Calculations on Cu4 Ga2 Zr3 (P-62m, no. 189) with PET-MAD-S 1.6 (machine-learned potential) yield a volume of 16 Å³/atom.
With PET-MAD-S 1.6 (machine-learned potential), we obtain for titanium arsenide (TiAs) (P63/mmc, no. 194) a volume of 17 Å³/atom.
With optB86b-vdW, we obtain for NbLiCu4 (F-43m) a volume of 13 Å³/atom.
Calculations on ordered In0.6Al0.4Sb0.4As0.6 (R3m, no. 160) with N12 yield a volume of 28 Å³/atom.